First-principles data

## rock-salt LiCl (Fm-3m)
DFT-r2SCAN results
net moment: 0.00 μB/atom

## ZnTe with 10% CdTe, doped with 10^18.13 cm⁻³ P, grown at 750 °C with anion share 0.6 and 10^0 bar of hydrogen, annealed at 400 °C
VASP (PBEsol with hybrid band edges) results
log10 of the holes per cm³: 17.99
acceptor level: 0.0452 eV
log10 of the compensating charge per cm³: 14.4
supersaturation: -0.0833 eV

## Sb<sub>3</sub>O<sub>4</sub>Cl (P4/mmm)
DFT-r2SCAN results
net moment: 0.00 μB/atom

## 2H-silicon carbide, start: r²SCAN
GW (G₀W₀@r2SCAN) results
computed band gap: 3.51 eV
experiment: band gap 3.2 eV (2H)

## KCaI<sub>3</sub> (potassium calcium iodide) (Cmcm)
r2SCAN+rVV10 results
volume: 39.3 Å³/atom

## (100) NaGa<sub>4</sub> surface (I4/mmm)
DFT-r2SCAN results
work function: 3.86 eV

## (10-10) ScNi<sub>4</sub>Cu surface (P-6m2)
PET-MAD results
adsorption energy of whole N2 by a learned potential, which relaxed the structures: -1.55 eV

## (0001) MgGaCl<sub>3</sub> surface (R-3)
r2SCAN+rVV10 results
surface energy: 0.10 J/m2